Calculated properties

With r²SCAN, we obtain for K$_2$Pb$_2$Ge$_2$O$_7$ (space group P$\bar{3}$, trigonal) a mean Bader basin volume (K) of 19.6 Å³, a mean Bader basin volume (Pb) of 27.7 Å³, a mean Bader basin volume (Ge) of 8.2 Å³ and a mean Bader basin volume (O) of 16.9 Å³.

With r2SCAN+rVV10, we obtain for Cs$_2$LiCmCl$_6$ (space group Fm$\bar{3}$m, cubic) a mean Bader basin volume (Cs) of 37.0 Å³, a mean Bader basin volume (Li) of 3.7 Å³, a mean Bader basin volume (Cm) of 18.6 Å³ and a mean Bader basin volume (Cl) of 32.0 Å³.

With r2SCAN+U+rVV10, we obtain for AgCrSnCl$_6$ (silver chromium tin chloride) (space group P312, trigonal) a mean Bader basin volume (Ag) of 18.9 Å³, a mean Bader basin volume (Cr) of 9.3 Å³, a mean Bader basin volume (Sn) of 22.4 Å³ and a mean Bader basin volume (Cl) of 28.2 Å³.

With r²SCAN, we obtain for LaTiPt2Al (space group I-4m2) a mean Bader basin volume (La) of 21.3 Å³, a mean Bader basin volume (Ti) of 11.0 Å³, a mean Bader basin volume (Pt) of 30.1 Å³ and a mean Bader basin volume (Al) of 8.0 Å³.

With r2SCAN+rVV10, we obtain for Sr$_3$SbAs$_2$ (space group P$\bar{6}$2m, hexagonal) a mean Bader basin volume (Sr) of 21.4 Å³, a mean Bader basin volume (Sb) of 48.8 Å³ and a mean Bader basin volume (As) of 41.7 Å³.

With r²SCAN, we obtain for the Ni-Ir compound NiIr (space group C2/m, monoclinic) a mean Bader basin volume (Ni) of 9.9 Å³ and a mean Bader basin volume (Ir) of 15.0 Å³.

Calculations on the Fe-Ir-Pt compound Fe$_2$IrPt$_9$ (space group P4/mmm, tetragonal) with r²SCAN yield a mean Bader basin volume (Fe) of 9.5 Å³, a mean Bader basin volume (Ir) of 15.0 Å³ and a mean Bader basin volume (Pt) of 15.9 Å³.

With r2SCAN+rVV10, we obtain for ordered BaIrGe$_{0.5}$Si$_{0.5}$ (space group P4mm, tetragonal) a mean Bader basin volume (Ba) of 38.9 Å³, a mean Bader basin volume (Ir) of 21.9 Å³, a mean Bader basin volume (Ge) of 24.6 Å³ and a mean Bader basin volume (Si) of 21.3 Å³.

With r2SCAN+rVV10, we obtain for C$_6$H$_4$N$_2$O$_7$ (space group P2$_1$, monoclinic) a mean Bader basin volume (C) of 8.3 Å³, a mean Bader basin volume (H) of 2.5 Å³, a mean Bader basin volume (O) of 14.5 Å³ and a mean Bader basin volume (N) of 7.0 Å³.

With r²SCAN, we obtain for CrB-type strontium monogermanide a mean Bader basin volume (Sr) of 21.6 Å³ and a mean Bader basin volume (Ge) of 36.0 Å³.

Calculations on Ag$_5$S (silver sulfide) (space group Cmmm, orthorhombic) with r²SCAN yield a mean Bader basin volume (Ag) of 17.0 Å³ and a mean Bader basin volume (S) of 19.7 Å³.

Calculations on the Ca-Y-Co compound CaY$_3$Co (space group C2/m, monoclinic) with r²SCAN yield a mean Bader basin volume (Ca) of 22.2 Å³, a mean Bader basin volume (Y) of 33.0 Å³ and a mean Bader basin volume (Co) of 30.7 Å³.